DFT results

Compound	Space group	Case	Functional	Result
NbV	No. 227	cell parameters taken from TaNb	DFT-PBEsol	near-Fermi-level density of states (DOS, window half-width ≈ 0.2 eV) 1.924 states/eV per atom; Fermi velocity averaged over the Fermi surface 3.487 10⁵ m/s; spin polarization near the Fermi level -7.37 %
Bi₂Pb₄O	No. 139	cell parameters taken from Ca₄Bi₂O	r²SCAN+rVV10	near-Fermi-level density of states (DOS, window half-width ≈ 0.2 eV) 0.199 states/eV per atom
B4AlSb3As2	Imm2	+0.75% uniaxial strain along [001]	r²SCAN+rVV10	near-Fermi-level density of states (DOS, window half-width ≈ 0.2 eV) 0.063 states/eV per atom
Ge3S2SeTe3	R3	on the lattice of Hf3S2SeTe3	HISS	near-Fermi-level density of states (DOS, window half-width ≈ 0.2 eV) 0.502 states/eV per atom
InPdRhY	No. 216	-	BEEF-vdW	near-Fermi-level density of states (DOS, window half-width ≈ 0.2 eV) 0.709 states/eV per atom; Fermi velocity averaged over the Fermi surface 4.715 10⁵ m/s
Ca₄TeSI₂	No. 10	cell parameters taken from Ba₄TeSI₂	r²SCAN-L	near-Fermi-level density of states (DOS, window half-width ≈ 0.2 eV) 0.560 states/eV per atom
In₃Si₂Bi₂	No. 12	-	DFT-PBEsol	near-Fermi-level density of states (DOS, window half-width ≈ 0.2 eV) 0.364 states/eV per atom; G_VRH 10.05 GPa; VRH Young's modulus 27.82 GPa; VRH Poisson's ratio 0.385; longitudinal sound velocity v_l (polycrystalline) 2.688 km s⁻¹; S-wave velocity of the polycrystalline material 1.163 km s⁻¹
Sn₅Ge₂Si₃	No. 160	P = 2 GPa	DFT-PBEsol	near-Fermi-level density of states (DOS, window half-width ≈ 0.2 eV) 0.196 states/eV per atom
AlRu₃	No. 225	-	TM	near-Fermi-level density of states (DOS, window half-width ≈ 0.2 eV) 0.842 states/eV per atom; Fermi velocity averaged over the Fermi surface 2.414 10⁵ m/s; spin polarization near the Fermi level -14.66 %; maximum local spin moment 0.948 μB
GaCo₂Ti	No. 225	+4.5% biaxial strain parallel to (001)	DFT (LDA)	near-Fermi-level density of states (DOS, window half-width ≈ 0.2 eV) 0.811 states/eV per atom; Fermi velocity averaged over the Fermi surface 2.536 10⁵ m/s; spin polarization near the Fermi level -3.02 %; maximum local spin moment 0.112 μB
Pt₂YMg	No. 225	-	HISS	near-Fermi-level density of states (DOS, window half-width ≈ 0.2 eV) 0.409 states/eV per atom; Fermi velocity averaged over the Fermi surface 9.540 10⁵ m/s
Ir₆HfZr	No. 123	-	DFT-PBEsol	near-Fermi-level density of states (DOS, window half-width ≈ 0.2 eV) 0.708 states/eV per atom; G_VRH 167.2 GPa; VRH Young's modulus 423.6 GPa; C11 562.7 GPa; C12 112.1 GPa; C13 231.4 GPa
In₃SbTe₂ (indium antimony telluride)	No. 71	P = 1.5 GPa	r²SCAN+SOC	near-Fermi-level density of states (DOS, window half-width ≈ 0.2 eV) 0.271 states/eV per atom
TiYLa₂	No. 47	-	MS0	near-Fermi-level density of states (DOS, window half-width ≈ 0.2 eV) 1.294 states/eV per atom; Fermi velocity averaged over the Fermi surface 3.042 10⁵ m/s
AgNbZr₂	No. 123	-	r²SCAN-L	near-Fermi-level density of states (DOS, window half-width ≈ 0.2 eV) 1.050 states/eV per atom; Fermi velocity averaged over the Fermi surface 3.344 10⁵ m/s
ZrYF₆	No. 225	+1.5% axial strain in the [110] direction	DFT-PBEsol	near-Fermi-level density of states (DOS, window half-width ≈ 0.2 eV) 0.840 states/eV per atom; strain energy 0.030 meV per atom; σ_uniaxial (tensile > 0) 0.057 GPa